According to LAK, LaGaGe (P-6m2, no. 187) has a mean Fermi velocity of 4.442 10⁵ m/s.
At the DFT (LDA) level, SnCdS2 (P4mm, no. 99) (at 1.5 GPa) shows a mean Fermi velocity of 3.949 10⁵ m/s.
According to DFT-PBE, Heusler FeCo2In (Fm-3m, no. 225) (-1% uniaxial strain along [111]) has a mean Fermi velocity of 5.624 10⁵ m/s and a largest spin moment on one atom of 2.858 μB.
According to DFT-PBEsol, AuAl3 (Fm-3m) has a mean Fermi velocity of 10.03 10⁵ m/s.